At the r²SCAN+rVV10 level, the etch step F2(g) → F (on the site's neighbour Si) + F (on the site's own Si), with the surface's Si-Si parted (the first reaction of F2 near the Si-Si dimer bond of (*Si)2(*SiH)SiH; doped with As; As in place of a subsurface Si, two bonds from the site) on Si(100)-(2×1):H with one H per dimer atom (computational cell spanning 1.18 nm² in the surface plane) (remark: a state is metallic, and so sensitive to the k-mesh; for very heavy doping, and the dopant's effect is uncertain by about 0.1 eV) shows a change in the slab's outward dipole per simulation cell from the unreacted surface to the products before desorption of -0.15 e Å.